* Hf₅Co₂Sb (Fmmm), neutral antisite hafnium on the cobalt sublattice, 32-atom host supercell: DFT (PBEsol) (remark: doubtful: it relaxed to a cell whose proportions differ from the given one's by over 8%) average DOS within approximately ±0.4 eV of the Fermi level 1.007 states/eV per atom
* In3N2P (P3m1): HSE12s average DOS within approximately ±0.4 eV of the Fermi level 0.052 states/eV per atom
* VCr2Mn3 (P4/mmm), Co substituting for Cr, 1 in 8: DFT (PBEsol) average DOS within approximately ±0.4 eV of the Fermi level 1.202 states/eV per atom, spin polarisation of the electronic states near the Fermi level -6.62 %, total spin moment ms of the cell 2.266 μB, largest on-site spin moment 1.517 μB
* NpAl3 (Pm-3m), neutral B interstitial, 32-atom cell: DFT (PBEsol) (remark: not the ground state) average DOS within approximately ±0.4 eV of the Fermi level 1.612 states/eV per atom, spin polarisation of the electronic states near the Fermi level 66.47 %, total spin moment ms of the cell 30.7 μB, largest on-site spin moment 3.280 μB